DFT results

At the AM05 level, NaCaNi$_{4}$In$_{4}$ (P$\bar{1}$) (remark: doubtful: it includes the strain energy of another functional's geometry) shows a ΔE$_{f}$ of -0.10 eV atom⁻¹.